First-principles data

BaO₆PbZr₂ (Amm2) was studied in DFT-PBEsol, where its a equals 8.318 Å, its unit-cell parameter b equals 5.882 Å and its cell parameter along the c axis equals 5.954 Å.
A neutral germanium vacancy (V_Ge) in β-Ge₃N₄ (simulation box of 42 atoms) was studied in DFT-r2SCAN, where its total spin magnetic moment of the cell equals 4 Bohr magnetons and its maximum local spin moment equals 0.650 Bohr magnetons.
Within MACE-MPA-0 (machine-learned potential), AlB₃GaN₂P₃ (Cm) is found to have a Voigt–Reuss–Hill shear modulus of 38.82 GPa, an E_Hill of 101.1 GPa and a max. Γ phonon freq. (computed cell) of 765.5 cm⁻¹.
Neutral cadmium on the sodium site (Cd_Na) in CdNaSb (Pnma) (supercell size: 24 atoms, reference: pure elements) was studied in optB88-vdW (remark: doubtful: it includes the strain energy of another functional's geometry), where its formation energy E_f equals 1.44 eV.